DFT results

Calculations on Sc4N2Se3 (space group C2/m, no. 12) (temperature: 300 K) with DFT (r2SCAN) yield a median mean free path of heat-carrying phonons of 15 nm, a median phonon group velocity (heat-carrying modes) of 2.8 km/s and a thermal-conductivity-weighted median phonon lifetime of 6.4 ps.
With DFT (r2SCAN), we obtain for CaGa2Se2S2 (space group Cccm, no. 66) (temperature: 300 K) a median mean free path of heat-carrying phonons of 6.6 nm, a median phonon group velocity (heat-carrying modes) of 2.2 km/s and a thermal-conductivity-weighted median phonon lifetime of 3.0 ps.
Calculations on Nd4N2Se3 (space group C2/c, no. 15) (temperature: 300 K) with DFT (r2SCAN) yield a median mean free path of heat-carrying phonons of 18 nm, a median phonon group velocity (heat-carrying modes) of 2.2 km/s and a thermal-conductivity-weighted median phonon lifetime of 8.1 ps.
With DFT (r2SCAN), we obtain for Mg2TiSnO6 (space group R3) (at 300 K) a median mean free path of heat-carrying phonons of 73 nm, a median phonon group velocity (heat-carrying modes) of 4.3 km/s and a thermal-conductivity-weighted median phonon lifetime of 13 ps.
With r2SCAN+rVV10, we obtain for Sr2BiGaS5 (space group Cmc21) (at 600 K) a median mean free path of heat-carrying phonons of 9.6 nm, a median phonon group velocity (heat-carrying modes) of 2.0 km/s and a thermal-conductivity-weighted median phonon lifetime of 4.9 ps.
With r2SCAN+U, we obtain for MgGaMoO4 (space group Imma) (at 600 K) a median mean free path of heat-carrying phonons of 64 nm, a median phonon group velocity (heat-carrying modes) of 3.7 km/s and a thermal-conductivity-weighted median phonon lifetime of 14 ps.
Calculations on BeAs2 (space group P21/c, no. 14) (temperature: 300 K) with DFT (r2SCAN) yield a median mean free path of heat-carrying phonons of 380 nm, a median phonon group velocity (heat-carrying modes) of 2.9 km/s and a thermal-conductivity-weighted median phonon lifetime of 120 ps.
With r2SCAN+rVV10, we obtain for BaP4Te2 (space group Pnma, no. 62) (temperature: 300 K) a median mean free path of heat-carrying phonons of 18 nm, a median phonon group velocity (heat-carrying modes) of 1.9 km/s and a thermal-conductivity-weighted median phonon lifetime of 9.0 ps.
With DFT (r2SCAN), we obtain for CrUSe3 (space group Pnma, no. 62) (temperature: 300 K) a median mean free path of heat-carrying phonons of 16 nm, a median phonon group velocity (heat-carrying modes) of 1.7 km/s and a thermal-conductivity-weighted median phonon lifetime of 7.9 ps.
Calculations on Cs2Zn3S4 (space group Ibam, no. 72) (temperature: 300 K) with r2SCAN+rVV10 yield a median mean free path of heat-carrying phonons of 28 nm, a median phonon group velocity (heat-carrying modes) of 1.9 km/s and a thermal-conductivity-weighted median phonon lifetime of 13 ps.
Calculations on SrP2O6 (space group P21/c, no. 14) (temperature: 600 K) with DFT (r2SCAN) yield a median mean free path of heat-carrying phonons of 1.6 nm, a median phonon group velocity (heat-carrying modes) of 2.2 km/s and a thermal-conductivity-weighted median phonon lifetime of 0.86 ps.
With r2SCAN+U, we obtain for MnSnO4 (space group Cmmm, no. 65) (temperature: 300 K) a median mean free path of heat-carrying phonons of 68 nm, a median phonon group velocity (heat-carrying modes) of 4.1 km/s and a thermal-conductivity-weighted median phonon lifetime of 16 ps.
With r2SCAN+U, we obtain for InV2O6 (space group P-1, no. 2) (temperature: 300 K) a median mean free path of heat-carrying phonons of 29 nm, a median phonon group velocity (heat-carrying modes) of 3.2 km/s and a thermal-conductivity-weighted median phonon lifetime of 8.1 ps.
Calculations on MnZrS3 (space group P21/m, no. 11) (temperature: 600 K) with DFT (r2SCAN) yield a median mean free path of heat-carrying phonons of 12 nm, a median phonon group velocity (heat-carrying modes) of 3.0 km/s and a thermal-conductivity-weighted median phonon lifetime of 3.6 ps.
With r2SCAN+U, we obtain for NaFeF3 (space group Cmcm, no. 63) (temperature: 300 K) a median mean free path of heat-carrying phonons of 3.6 nm, a median phonon group velocity (heat-carrying modes) of 2.5 km/s and a thermal-conductivity-weighted median phonon lifetime of 1.4 ps.
Calculations on Be2TeSe (space group P-4m2) (at 600 K) with DFT (r2SCAN) yield a median mean free path of heat-carrying phonons of 49 nm, a median phonon group velocity (heat-carrying modes) of 2.5 km/s and a thermal-conductivity-weighted median phonon lifetime of 19 ps.